Relaxed structures from a DFT study of one He atom on free-standing graphene with a 16-atom hole (four rings, fused as in pyrene) whose 10 rim atoms each carry one F

They can include metastable forms, forms that only their symmetry keeps from distorting, and reference structures, such as a clean host or a free molecule. Many lattices were held, and may come from another functional. Learned potentials proposed many of the starting structures, and made any amorphous part.

A sheet (112 C, 10 F and 1 He atoms, net moment 0.4 μB), relaxed in r2SCAN+rVV10:
123
Lattice="19.6483 0 0 -9.8242 17.0159 0 0 0 14" pbc="T T F"
F -7.987 14.256 5.066
F -6.515 16.805 5.062
F 2.043 1.94 5.188
F 9.166 14.278 5.198
F 16.316 1.925 5.425
C 4.398 0.414 5.539
C 11.665 13.001 5.543
C 3.15 2.558 5.632
C 9.185 13.01 5.638
C 4.34 1.807 5.698
C 10.43 12.354 5.702
C -3.073 10.281 5.835
C -0.614 10.282 5.805
C 1.843 10.281 5.846
C -4.3 10.984 5.84
C -1.842 10.99 5.785
C 0.615 10.99 5.803
C -6.767 12.396 5.834
C -4.295 12.405 5.788
C -1.84 12.407 5.766
C 0.613 12.408 5.805
C -3.068 13.116 5.773
C -0.614 13.118 5.785
C -3.066 14.534 5.787
C -0.615 14.538 5.835
C -1.838 15.249 5.84
C -4.294 16.68 5.832
C -1.842 8.162 5.944
C 0.616 8.162 5.91
C -3.071 8.863 5.929
C -0.613 8.867 5.875
C 1.844 8.864 5.887
C 3.071 10.988 5.887
C 3.065 12.402 5.911
C -5.521 13.113 5.883
C 1.839 13.115 5.875
C 1.836 14.531 5.945
C -4.292 15.242 5.882
C 0.614 15.245 5.93
C 6.763 0.366 5.98
C 5.55 2.496 5.997
C 15.271 2.528 6.023
C 3.08 3.893 5.99
C 1.84 6.035 6.035
C 0.618 6.747 6.019
C 3.071 6.737 6.016
C -4.295 8.153 6.047
C 3.073 8.152 5.962
C 4.302 8.861 6.01
C -5.526 10.277 5.981
C 4.302 10.28 5.962
C 5.527 10.989 6.017
C 10.438 10.962 6
C 12.889 10.977 5.981
C 5.519 12.406 6.037
C 7.993 12.403 5.994
C 4.291 13.109 6.021
C -1.838 16.665 5.981
C 0.617 16.66 6.048
C 9.212 0.354 6.083
C 6.768 1.779 6.06
C 5.538 3.905 6.116
C 4.31 4.608 6.102
C 4.303 6.026 6.119
C -0.609 6.053 6.139
C -1.839 6.748 6.073
C 5.527 8.154 6.123
C 14.124 8.862 6.083
C 6.758 10.278 6.121
C 9.212 10.268 6.118
C 11.668 10.266 6.061
C 7.989 10.98 6.105
C -5.44 14.486 6.115
C 4.279 14.518 6.141
C 3.061 15.236 6.074
C 11.667 0.35 6.151
C 9.216 1.77 6.201
C 7.994 2.483 6.187
C 1.836 4.612 6.153
C 6.765 4.612 6.222
C -3.06 6.038 6.153
C 6.759 6.026 6.245
C 5.527 6.734 6.171
C 15.356 6.738 6.15
C 7.985 8.151 6.246
C 12.9 8.151 6.201
C 6.756 8.863 6.172
C 9.213 8.853 6.223
C 11.671 8.853 6.187
C 6.749 13.122 6.157
C 3.066 16.648 6.154
C 14.123 0.334 6.305
C 11.667 1.766 6.292
C 14.122 1.773 6.253
C 10.444 2.476 6.295
C 12.895 2.48 6.345
C 7.99 3.9 6.256
C 10.443 3.897 6.345
C 15.351 3.901 6.252
C 9.216 4.607 6.325
C 14.125 4.609 6.344
C 16.597 4.619 6.304
C 9.214 6.025 6.327
C 11.672 6.025 6.345
C 14.129 6.03 6.291
C 7.986 6.734 6.286
C 10.443 6.732 6.325
C 12.902 6.734 6.295
C 10.443 8.148 6.257
C 12.897 3.898 6.358
C 11.669 4.607 6.363
C -0.601 4.662 6.443
C 5.487 15.207 6.446
C 0.644 4.007 6.514
C 6.676 14.456 6.519
C -1.836 4.015 6.601
C 5.43 16.6 6.603
F -6.483 15.088 6.717
F 0.664 2.743 6.967
F 7.78 15.07 6.975
F 16.341 0.209 7.083
F 17.815 2.761 7.081
He 18.683 0.383 8.938

A sheet (112 C, 10 F and 1 He atoms, net moment 0.3 μB), relaxed in r2SCAN+rVV10:
123
Lattice="19.6483 0 0 -9.8242 17.0159 0 0 0 14" pbc="T T F"
F -7.99 14.255 5.991
F -6.516 16.808 5.991
F 2.044 1.944 6.109
F 9.163 14.274 6.111
F 16.31 1.927 6.355
C 4.396 0.416 6.471
C 11.662 13.001 6.471
C 4.338 1.809 6.629
C 3.148 2.56 6.56
C 10.427 12.354 6.629
C 9.182 13.009 6.561
C -0.618 10.284 6.743
C -1.846 10.991 6.722
C 0.612 10.991 6.74
C -4.299 12.406 6.723
C -1.843 12.408 6.704
C 0.61 12.409 6.743
C -3.071 13.117 6.709
C -0.617 13.119 6.722
C -3.069 14.536 6.723
C 0.613 8.163 6.847
C -0.617 8.868 6.812
C 1.841 8.865 6.824
C -3.076 10.282 6.772
C 1.84 10.282 6.782
C -4.303 10.986 6.777
C 3.067 10.99 6.823
C -6.771 12.397 6.766
C 3.061 12.404 6.846
C -5.525 13.115 6.817
C 1.836 13.116 6.812
C -0.618 14.539 6.773
C -4.296 15.243 6.817
C -1.841 15.25 6.777
C -4.297 16.682 6.766
C 6.76 0.368 6.917
C 5.547 2.498 6.933
C 3.077 3.894 6.92
C -1.845 8.163 6.882
C 3.07 8.153 6.898
C -3.074 8.864 6.867
C 4.299 8.862 6.947
C -5.53 10.278 6.919
C 4.298 10.281 6.898
C 10.435 10.963 6.932
C 12.886 10.978 6.916
C 7.99 12.404 6.92
C 1.832 14.532 6.882
C 0.61 15.246 6.868
C -1.841 16.666 6.919
C 9.209 0.355 7.022
C 6.765 1.78 6.998
C 15.267 2.53 6.956
C 4.307 4.61 7.037
C 1.837 6.036 6.968
C -1.842 6.749 7.009
C 0.614 6.748 6.954
C 3.068 6.738 6.951
C -4.298 8.154 6.986
C 14.121 8.863 7.022
C 11.665 10.267 6.997
C 5.523 10.99 6.951
C 7.986 10.981 7.037
C 5.515 12.407 6.968
C 4.288 13.11 6.953
C -5.445 14.487 7.047
C 3.058 15.237 7.009
C 0.614 16.661 6.986
C 11.664 0.351 7.089
C 9.212 1.771 7.141
C 7.99 2.484 7.126
C 5.535 3.907 7.053
C 1.832 4.613 7.083
C -3.063 6.039 7.09
C 4.3 6.027 7.056
C -0.612 6.054 7.073
C 5.524 6.736 7.109
C 15.352 6.739 7.089
C 5.524 8.155 7.06
C 12.897 8.153 7.14
C 6.753 8.864 7.109
C 11.668 8.854 7.126
C 6.755 10.279 7.055
C 9.208 10.269 7.053
C 6.746 13.123 7.083
C 4.276 14.519 7.073
C 3.063 16.649 7.09
C 14.12 0.335 7.239
C 11.664 1.767 7.231
C 14.118 1.774 7.188
C 10.441 2.477 7.236
C 7.987 3.901 7.197
C 15.348 3.902 7.188
C 6.761 4.613 7.161
C 16.594 4.62 7.239
C 6.755 6.027 7.185
C 14.126 6.031 7.23
C 7.983 6.735 7.226
C 12.899 6.735 7.235
C 10.439 8.149 7.196
C 7.982 8.152 7.184
C 9.21 8.854 7.161
He -9.7 16.943 7.191
C 12.892 2.481 7.283
C 10.44 3.898 7.286
C 12.894 3.9 7.298
C 9.213 4.608 7.266
C 11.666 4.609 7.304
C 14.121 4.61 7.283
C 9.211 6.026 7.269
C 11.668 6.026 7.286
C 10.44 6.733 7.266
C 0.641 4.007 7.441
C -0.604 4.662 7.374
C 6.675 14.457 7.442
C 5.485 15.208 7.374
C -1.839 4.015 7.532
C 5.428 16.601 7.532
F -6.489 15.091 7.646
F 0.66 2.741 7.887
F 7.78 15.074 7.889
F 16.34 0.21 8.009
F 17.813 2.76 8.009
